Compound & Space group & System & Theory & Remark & Result \\
\hline
(110) intermetallic TiVRuSn surface & F$\bar{4}$3m, #216 & film 6.7 angstroms in thickness & r²SCAN & - & average distance from each atom to its closest neighbor 2.640 Å; slab thickness between the outermost nuclei 4.944 Å; shortest interatomic contact 2.516 Å \\
(010) Br$_2$Cl$_4$Rb$_2$Zr surface & C2/m, #12 & film 14.5 angstroms in thickness & HSE06 & - & E$_{vac}$ − E$_{VBM}$ 7.81 eV \\
Y3Ir2In4 & P-6 & Au substituting for Ir (next to 3 In and 6 Y), 16.7% Au & PBEsol & - & density of states within about 0.4 eV of the Fermi energy 0.554 states/eV per atom \\
CdS$_3$SeZn$_3$ & Cm, #8 & S$_\text{Se}^{0}$, 32-atom cell, chemical potentials of the pure elements & LDA & doubtful: it includes the strain energy of another functional's geometry & energy of formation -0.36 eV \\
(11$\bar{2}$0) intermetallic PdAg surface & P$\bar{6}$m2, #187 & film 4.2 angstroms in thickness & r²SCAN & - & work function 4.40 eV \\
(010) As$_3$Ga$_5$PSb surface & Cm, #8 & film 4.0 angstroms in thickness & HSE06 & - & surface energy 0.49 J m⁻² \\
Cd6Zn2SSe7 & P3m1 & neutral Cd vacancy (site 4 of 6), 48-atom cell & r²SCAN & doubtful & net spin magnetic moment per cell 0.286 Bohr magnetons; largest atomic spin magnetic moment 0.066 Bohr magnetons \\
(010) Ag$_2$GeS$_3$ surface & Cc, #9 & film 18.1 angstroms in thickness & rev-vdW-DF2 & - & electron affinity χ 4.84 eV \\